TlPb2LaS4 [P2/m]
functional: r2SCAN+rVV10
DOS effective mass m_d* of the conduction band: 1.4 mₑ
CB effective density of states at room temperature: 4.2e+19 per cm³
energy separation to the next conduction band: 0.10 eV
hole effective mass: 0.26 mₑ
m_dh*: 0.25 mₑ
N_v at room temperature: 3.1e+18 per cm³

CoMn(PO4)2 [P21/m]
functional: r2SCAN+U
DOS effective mass m_d* of the conduction band: 3.1 mₑ
CB effective density of states at room temperature: 1.4e+20 per cm³
CB1–CB2 separation within the CBM spin channel: 0.00 eV
hole effective mass: 1.5 mₑ
m_dh*: 2.7 mₑ
N_v at room temperature: 1.1e+20 per cm³

SrMo2(PO4)3 [P-1]
functional: r2SCAN+U
DOS effective mass m_d* of the conduction band: 15 mₑ
CB effective density of states at room temperature: 1.5e+21 per cm³
CB1–CB2 separation within the CBM spin channel: 0.12 eV
hole effective mass: 21 mₑ
m_dh*: 8.4 mₑ
N_v at room temperature: 6.1e+20 per cm³

Ba6As2NBr3 [C2/m]
functional: r2SCAN+rVV10
DOS effective mass m_d* of the conduction band: 1.1 mₑ
CB effective density of states at room temperature: 2.8e+19 per cm³
energy separation to the next conduction band: 0.31 eV
hole effective mass: 4.8 mₑ
m_dh*: 6.5 mₑ
N_v at room temperature: 4.2e+20 per cm³

TbHP4O12 [P21/c]
functional: DFT (r2SCAN)
DOS effective mass m_d* of the conduction band: 0.55 mₑ
CB effective density of states at room temperature: 1e+19 per cm³
energy separation to the next conduction band: 0.69 eV
m_dh*: 21 mₑ
N_v at room temperature: 2.5e+21 per cm³
energy separation between the two highest valence bands: 0.00 eV

Ca3Ge2As4 [P21/c]
functional: DFT (r2SCAN)
DOS effective mass m_d* of the conduction band: 1.3 mₑ
CB effective density of states at room temperature: 3.9e+19 per cm³
energy separation to the next conduction band: 0.00 eV
hole effective mass: 0.59 mₑ
m_dh*: 0.62 mₑ
N_v at room temperature: 1.2e+19 per cm³

SrPbMnBr6 [P-31c]
functional: r2SCAN+U+rVV10
DOS effective mass m_d* of the conduction band: 1.1 mₑ
CB effective density of states at room temperature: 2.8e+19 per cm³
CB1–CB2 separation within the CBM spin channel: 0.27 eV
hole effective mass: 3.7 mₑ
m_dh*: 4.5 mₑ
N_v at room temperature: 2.4e+20 per cm³

Ba(SH)2 [Pnma]
functional: DFT (r2SCAN)
DOS effective mass m_d* of the conduction band: 1.7 mₑ
CB effective density of states at room temperature: 5.4e+19 per cm³
energy separation to the next conduction band: 0.39 eV
hole effective mass: 3.3 mₑ
m_dh*: 4.8 mₑ
N_v at room temperature: 2.7e+20 per cm³

Sm3DyN4 [Pm-3m]
functional: DFT (r2SCAN)
DOS effective mass m_d* of the conduction band: 0.46 mₑ
CB effective density of states at room temperature: 7.9e+18 per cm³
energy separation to the next conduction band: 0.00 eV
hole effective mass: 0.46 mₑ
m_dh*: 1.1 mₑ
N_v at room temperature: 3.1e+19 per cm³

CaCrIrO6 [P-31c]
functional: DFT (r2SCAN)
DOS effective mass m_d* of the conduction band: 4.8 mₑ
CB effective density of states at room temperature: 2.6e+20 per cm³
CB1–CB2 separation within the CBM spin channel: 0.00 eV
hole effective mass: 4.4 mₑ
m_dh*: 8.6 mₑ
N_v at room temperature: 6.4e+20 per cm³

NaSnO(AsO4) [C2/c]
functional: DFT (r2SCAN)
DOS effective mass m_d* of the conduction band: 0.38 mₑ
CB effective density of states at room temperature: 5.9e+18 per cm³
energy separation to the next conduction band: 2.29 eV
hole effective mass: 5.1 mₑ
m_dh*: 11 mₑ
N_v at room temperature: 8.6e+20 per cm³

Ba7H12Br2 [P-6]
functional: DFT (r2SCAN)
DOS effective mass m_d* of the conduction band: 4.6 mₑ
CB effective density of states at room temperature: 2.4e+20 per cm³
energy separation to the next conduction band: 0.02 eV
hole effective mass: 2.9 mₑ
m_dh*: 6.0 mₑ
N_v at room temperature: 3.6e+20 per cm³

Ca3YRhO6 [R-3c]
functional: DFT (r2SCAN)
DOS effective mass m_d* of the conduction band: 15 mₑ
CB effective density of states at room temperature: 1.4e+21 per cm³
energy separation to the next conduction band: 0.00 eV
hole effective mass: 4.1 mₑ
m_dh*: 7.9 mₑ
N_v at room temperature: 5.6e+20 per cm³

CoC4O4·6H2O [P21/c]
functional: r2SCAN+U+rVV10
DOS effective mass m_d* of the conduction band: 2.9 mₑ
CB effective density of states at room temperature: 1.3e+20 per cm³
CB1–CB2 separation within the CBM spin channel: 0.05 eV
ΔE from CBM to opposite-spin CBM: 0.02 eV
hole effective mass: 20 mₑ
m_dh*: 11 mₑ

AuTc(PO4)2 [P-1]
functional: DFT (r2SCAN)
DOS effective mass m_d* of the conduction band: 4.3 mₑ
CB effective density of states at room temperature: 2.2e+20 per cm³
CB1–CB2 separation within the CBM spin channel: 2.30 eV
ΔE from CBM to opposite-spin CBM: 0.94 eV
hole effective mass: 1.4 mₑ
m_dh*: 1.2 mₑ

BaSr2SnO5 [Immm]
functional: DFT (r2SCAN)
DOS effective mass m_d* of the conduction band: 0.39 mₑ
CB effective density of states at room temperature: 6.1e+18 per cm³
energy separation to the next conduction band: 1.54 eV
hole effective mass: 2.1 mₑ
m_dh*: 5.4 mₑ
N_v at room temperature: 3.1e+20 per cm³